DFT results

With SCAN, we obtain for cubic CdIn3Ir4Rh4Al4 (P-43m) (remark: doubtful: it includes the strain energy of another functional's geometry) a formation energy of -0.6 eV/atom.